Computed values

HfZrTa2Si2 [I4mm] was studied in PBEsol, where its average DOS within approximately ±0.2 eV of the Fermi level equals 0.484 states/eV per atom, its Hill shear modulus equals 67.07 GPa, its E<sub>Hill</sub> equals 177.6 GPa, its elastic stiffness c11 equals 213.2 GPa, its elastic stiffness c12 equals 191.2 GPa and its elastic stiffness c13 equals 89.14 GPa. SrTaIr (1 0 0) [P4/nmm] (4.5 Å thick film) was studied in MVS (remark: doubtful), where its average DOS within approximately ±0.2 eV of the Fermi level equals 0.619 states/eV per atom. Within PBEsol, Ag<sub>2</sub>AsS<sub>3</sub> (0 1 0) [Imm2] (11.4 Å thick film) is found to have an average DOS within approximately ±0.2 eV of the Fermi level of 0.351 states/eV per atom. Mn<sub>3</sub>FeNi<sub>2</sub> (1 1 0) [P4/mmm] (6.0 Å thick film) was studied in r2SCAN, where its average DOS within approximately ±0.2 eV of the Fermi level equals 0.635 states/eV per atom, its spin polarisation of the electronic states near the Fermi level equals -51.23 % and its largest local spin magnetic moment μ<sub>spin</sub> equals 3.939 μB. Within r2SCAN, VMo2CrN4 [P3m1] is found to have an average DOS within approximately ±0.2 eV of the Fermi level of 0.401 states/eV per atom. SrMg<sub>2</sub>Y (1 1 0) [P4/mmm] (8.4 Å thick film) was studied in optB88-vdW, where its average DOS within approximately ±0.2 eV of the Fermi level equals 1.345 states/eV per atom. Within PBEsol, CoNi<sub>4</sub>Cu<sub>5</sub> (1 1 0) [C2/m] (10.1 Å thick film) is found to have an average DOS within approximately ±0.2 eV of the Fermi level of 1.072 states/eV per atom, a spin polarisation of the electronic states near the Fermi level of -61.54 % and a largest local spin magnetic moment μ<sub>spin</sub> of 1.795 μB. Ti<sub>3</sub>NbRu<sub>4</sub> (1 1 0) [P4/mmm] (6.5 Å thick film) was studied in HSE06, where its average DOS within approximately ±0.2 eV of the Fermi level equals 0.513 states/eV per atom. The (110) surface of CaPb [P4/mmm] (5.0 Å film) was studied in r2SCAN+SOC, where its average DOS within approximately ±0.2 eV of the Fermi level equals 0.428 states/eV per atom. Within HSE06, MoAs<sub>2</sub> (1 1 0) [C2/m] (6.1 Å thick film) is found to have an average DOS within approximately ±0.2 eV of the Fermi level of 0.456 states/eV per atom. Ti<sub>2</sub>Se<sub>3</sub> [R-3c] was studied in r2SCAN+D3(BJ)-ATM, where its average DOS within approximately ±0.2 eV of the Fermi level equals 0.633 states/eV per atom. Within HSE06, CoZnSn (1 0 0) [Ama2] (10.3 Å thick film) is found to have an average DOS within approximately ±0.2 eV of the Fermi level of 0.309 states/eV per atom. Within HSE06, a thin (110)-oriented layer of Co<sub>2</sub>PtNi<sub>2</sub> (~7 Å thick, indexed on the ordered crystal's axes, outermost Pt replaced by Al) (remark: doubtful: the cells may be in different spin or electronic states, so their differences needn't come from the stated change) is found to have an average DOS within approximately ±0.2 eV of the Fermi level of 0.233 states/eV per atom, a spin polarisation of the electronic states near the Fermi level of 4.28 % and a largest local spin magnetic moment μ<sub>spin</sub> of 2.191 μB. Within v2-sregTM, BaGa<sub>2</sub>Si<sub>2</sub> [Cmcm] is found to have an average DOS within approximately ±0.2 eV of the Fermi level of 0.154 states/eV per atom. Within r2SCAN, ScAgZn<sub>2</sub> (1 1 0) [Fm-3m] (4.5 Å thick film) is found to have an average DOS within approximately ±0.2 eV of the Fermi level of 0.574 states/eV per atom. Hf<sub>5</sub>Rh<sub>4</sub>Cu [P4/mmm] was studied in r2SCAN, where its average DOS within approximately ±0.2 eV of the Fermi level equals 0.722 states/eV per atom.